Simulation summary

Q: What does HSE06 give for SnCdAgCuS₄ (space group I-4, No. 82)?
A: The hole mass (harmonic mean over directions) is 0.392 m_e and the energy of mixing from Cu2CdSnS4 and Ag2CdSnS4 in the I-42m structure is 1.551 meV/atom.

Q: What does mBEEF give for AlPtCaSr (space group R3m, No. 160)?
A: The formation energy is -0.72 eV per atom.